According to HSE06@PBE, phenacite-type Ge3N4 ((0001) biaxial strain, ε = +0.75%) has a calculated lowest direct bandgap of 3.430 eV.

According to PET-MAD-S 1.6 (machine-learned potential), CdZnSSe (P3m1, no. 156) has an atomic volume of 24.0 A^3/atom.

According to DFT-HSE06, Pb2ZrTiO6 (P4mm, no. 99) has a calculated VBM–CBM gap of 3.50 eV.

At the MS2 level, Mn6GaSn (P-6m2) (spins alternating (0001) planes) shows an average DOS within approximately ±0.2 eV of the Fermi level of 0.660 states/eV per atom, a spin polarisation near the Fermi level of -13.20 % and a largest atomic spin magnetic moment of 2.050 Bohr magnetons.

According to DFT-PBE, Hf2CN (R-3m) (-3% biaxial strain in the (0001) plane) has an average DOS within approximately ±0.2 eV of the Fermi level of 0.228 states/eV per atom and an average Fermi velocity of 8.926 10⁵ m/s.

According to rev-vdW-DF2, InBAl2As4 (Pm, no. 6) (-2.4% strain along the [100] axis, no transverse cell relaxation) has a calculated lowest direct bandgap of 0.528 eV.

At the DFT-PBEsol level, TaMoC2 (P4/mmm, no. 123) shows an atomic volume of 10.6 A^3/atom.

According to PET-MAD-S 1.6 (machine-learned potential), In3Al2GaSb3As3 (Cm) (remark: without LO-TO splitting) has a top zone-centre optical mode of 307 cm^-1.

At the DFT-PBEsol level, NbVO4 (Cmmm, no. 65) (+2.25% equibiaxial strain in (001), other strain components zero) (remark: not the ground state) shows a magnetic moment of 0.00 μB per atom.

According to DFT-PBEsol, RuAl2N3 (Pmmn) has an atomic volume of 8.8 A^3/atom.

According to PBEsol+D3(BJ), zinc-blende AlP (F-43m) (-0.8% biaxial strain in the (001) plane) has a min. optical phonon freq. at Γ (imag. as negative) of 449.4 cm^-1.

At the Stillinger-Weber (force field) level, Zn6SeS2Te3 (P31m, no. 157) (+1.6% equibiaxial strain in (0001), other strain components zero) shows a min. optical phonon freq. at Γ (imag. as negative) of 80.67 cm^-1.

According to LAK, Au2In (I4/mmm, no. 139) (constrained to the Au2Al lattice) has an average DOS within approximately ±0.2 eV of the Fermi level of 0.227 states/eV per atom and an average Fermi velocity of 13.26 10⁵ m/s.

According to DFT-r2SCAN, ordered Hf1.5Ti1.5C2 (P3m1, no. 156) (external pressure of 16 GPa) has an a of 3.101 Å, a c of 15.19 Å, a mass per unit volume of 9.543 g/cc, a ⟨dNN⟩ of 2.121 Å, a shortest Hf–neighbor distance in the first coordination shell of 2.153 Å and a distance from hafnium to the furthest atom in its first coordination sphere of 2.276 Å.

At the PET-OMAD-S+D3(BJ) (machine-learned potential) level, BaCl2 (Pnma, no. 62) ((001) biaxial strain, ε = -1.2%) shows an E_strain of 1.389 meV per atom and a mean in-plane normal stress in the tension-positive convention of -0.690 GPa.

At the PBEsol+D3 level, Mg3Cd4SeTe6 (Cm) shows a me* of 0.12 m_e.